First-principles data

According to rev-vdW-DF2, single Ti atom on freestanding 1H-TaS2 monolayer with an S divacancy formed by removing the top and bottom S atoms of one column (remark: the same calculation in r2SCAN+rVV10 missed its lab check) has an adsorption energy at the most stable site, relative to the isolated atom (positive = bound) of 6.12 eV, a saddle-point energy for passing through, measured from the free-atom limit of -3.29 eV, an energy of the Ti atom at its global minimum site, bulk Ti as reference of -0.73 eV, a relative energy of the pass-through transition state (zero: Ti atom in its bulk) of 2.09 eV, an energy at the most stable site relative to an adatom on the pristine sheet of 0.47 eV and an ETS for penetration vs. adatom on the pristine sheet of 3.29 eV.
At the LAK on r2SCAN geometries level, an O atom (bonded to 3 Ga; 3.04 Å from the defect) at interstitial H (charge -1; as a hydroxyl; nearest metals Ga at 2.6 Å, Ga at 2.6 Å, Ga at 2.8 Å, Ga at 2.9 Å and Ga at 3.1 Å) in amorphous form of Ga2O3 (remark: such values missed their lab check; a learned potential made the glass; metals trap two of the electrons, and in HSE06 such forms are almost never as stable as charge +1; includes a lasting rearrangement of the glass; the sign means little, as η is near 1) shows a ¹⁷O quadrupolar coupling constant C_Q of 4.94 MHz.
According to HSE06 hybrid DFT, the W_{Al} defect in α-aluminum oxide (lowest-energy structure taken separately for each charge) (remark: the supercell may bias an open shell's anisotropy; not checked against measurements) has a defect level E(+2/+1) − Ev, hydrostatic strain with ΔV/V₀ = -1.5% of 3.149 eV, a defect level E(+2/+1) − Ev, hydrostatic strain with ΔV/V₀ = +1.5% of 3.178 eV, an ε(+2/+1) − E_VBM at -2% biaxial (001) strain of 3.080 eV, an ε(+2/+1) − E_VBM at +2% biaxial (001) strain of 3.020 eV, a Fermi level above EV at which the stable charge state changes between +2 and +1, for the lowest-energy defect orientation at -1% strain under uniaxial stress along [100] of 3.169 eV and a Fermi level above EV at which the stable charge state changes between +2 and +1, for the lowest-energy defect orientation at +1% strain under uniaxial stress along [100] of 3.143 eV.
At the rev-vdW-DF2//r2SCAN+rVV10 level, the reaction [C4H9S]* + Ti(NMe2)4 → NMe2* + [C4H9S]Ti(NMe2)3 (Ti(NMe2)4 = tetrakis(dimethylamido)titanium) at a full inhibitor layer of butanethiol (bound by BuSH + OH* → C4H9S* + H2O; 2.7 per nm²), less one molecule per cell, on OH-terminated amorphous TiO2 (4.1 OH nm⁻²) (1.46 nm² supercell) (remark: not checked against measurements; one patch of a glass that a learned potential made) shows a reaction energy from the separated reactants to the separated products of 0.07 eV.
According to optB88-vdW//r2SCAN+rVV10, bis(cyclopentadienyl)dihydridomolybdenum adsorbed on a full inhibitor layer of acetylacetone (enol) (bound by Hacac + NH2* → C5H7O2* + NH3; 3.4 per nm²) on amorphous Si3N4 with surface densities of 4.3 NH2 and 4.3 NH per nm² (1.16 nm² supercell) (remark: not checked against measurements; one patch of a glass that a learned potential made; the slab has a lower form) has an adsorption energy for molecular (undissociated) adsorption, negative if favourable of -0.82 eV.
At the TASK level, interstitial O atom in the vicinity of the a-Al2O3/a-InGaZn4O7 interface (distance to interface 2 = 2.3 Å, in a-Al2O3, CN(Al) = 3 at q = 0, CN(Al) = 3 at q = -2) (remark: one site in one model; a metastable level in HSE06; the defect moves or rebonds away from this site; not converged with the cell's size; the same calculation in HSE06 missed its lab check) shows an ε(0/-1) − E_VBM, a-InGaZn4O7 of 0.68 eV and an ε(-1/-2) − E_VBM, a-InGaZn4O7 of 0.41 eV.
At the rev-vdW-DF2 level, the band of the skeletal bend at N bonded to two C and two Ru (mixed with the rock of CH3 bonded to N; symmetric Ru-N stretch of N bonded to two C and two Ru; the highest in wavenumber of 3 such; one mode per cell) at the reacting site before the step NMe2* + H* → HNMe2 (earlier: HNMe2 dissociates at a bond to H) on pristine Ru(0001) (cell area 1.0 nm²) (remark: such values missed their lab check in r2SCAN+rVV10) shows a wave number (harmonic) of 503 cm⁻¹.
At the HSE06 + one-dimensional multiphonon theory level, the V_{Hf} defect in hafnon (hafnium orthosilicate) (net magnetization 0 μB (q = -2), 1 μB (q = -3)) (remark: a lower electronic state was found; one charge is never the lowest (negative U); one vibration describes it poorly; near or past the s-wave limit, so it only shows fast capture; such values missed their lab check badly, and real capture can be far faster) shows a hole capture cross section by direct multiphonon emission at room temperature for the defect in charge state -3 of 3.2e-12 cm², a hole capture cross section by direct multiphonon emission at 150 K for the defect in charge state -3 of 4.8e-12 cm², a hole capture cross section by direct multiphonon emission at 450 K for the defect in charge state -3 of 2.4e-12 cm², a Cp (300 K, direct multiphonon capture, defect charge q = -3 before capture) of 2e-05 cm³/s and an activation energy of the hole capture cross section near 300 K for charge state -3 of -0.02 eV.
According to HSE06 on r2SCAN geometries, a Ga atom (neighbours O at 1.79, 1.84, 1.87 and 1.89 Å; nearest metal Zn at 2.90 Å; 4.47 Å from the defect) at an O vacancy (charge +1; the missing O was bonded to 1 Ga and 2 Zn; nearest metals Ga at 1.8 Å, Zn at 2.1 Å, Zn at 2.1 Å, Zn at 3.2 Å and Zn at 3.5 Å) in melt-quenched amorphous InGaZnO4 (quench rate 3 K/ps) (remark: not checked against measurements; a learned potential made the glass; this method's Ga and In couplings were 30 to 70% too small in two measured radicals; the isotropic part lacks core polarization; this form is never the stable one in HSE06) has a ⁶⁹Ga isotropic HFC constant of 62.7 MHz, a smallest-magnitude principal value of the ⁶⁹Ga hyperfine tensor of 59.5 MHz, an intermediate-magnitude ⁶⁹Ga A-tensor principal component of 59.7 MHz and a ⁶⁹Ga hyperfine coupling Azz (largest-magnitude principal value) of 69.1 MHz.
According to r2SCAN meta-GGA, wurtzite Al0.75Sc0.25N:Si with 6.25% cation-site substitution and 2.08% of cation sites vacant for charge compensation ((0001) thin film under -3% biaxial strain, one quasirandom Al32Sc12Si3N48 supercell, monodomain state) (remark: the same calculation in r2SCAN+rVV10 missed its lab check) has a d33,f along the film normal of 4.28 pm/V.
According to HSE06//r2SCAN+rVV10, the reaction HBr(g) → HBr(surface, split or whole) on clean p(2×2)-reconstructed Ge(100) surface with asymmetric (buckled) dimers after uptake of 0.8 HBr/nm² (1.28 nm² surface cell) (remark: r2SCAN+rVV10 missed its lab check on metals) has a ΔEr averaged over coverage from 0 to this value of -1.92 eV.
According to PBEsol (partly with r2SCAN force constants) + T-matrix and Boltzmann transport, Pd on Si's site in 4H-SiC (P63mc) (4H polytype, hexagonal (h) Si site, charge -1, 3 unpaired electrons, no free-carrier scattering, 1e20 defects/cm³) (remark: the same calculation in r2SCAN missed its lab check on dopants that give free carriers; the defect's scattering is probably a little low; leaves out scattering by the defect's spin or reorientation; from a small supercell, whose images affect the defect strongly) has a mean phonon-defect scattering rate at 2 THz (force-constant perturbation only) of 0.13 ns⁻¹, a mean phonon-defect scattering rate at 3 THz (force-constant perturbation only) of 0.72 ns⁻¹, a mean phonon-defect scattering rate at 4 THz (force-constant perturbation only) of 2.9 ns⁻¹, a mean phonon-defect scattering rate at 6 THz (force-constant perturbation only) of 70 ns⁻¹, a mean phonon-defect scattering rate at 8 THz (force-constant perturbation only) of 120 ns⁻¹ and a mean phonon-defect scattering rate at 12 THz (force-constant perturbation only) of 91 ns⁻¹.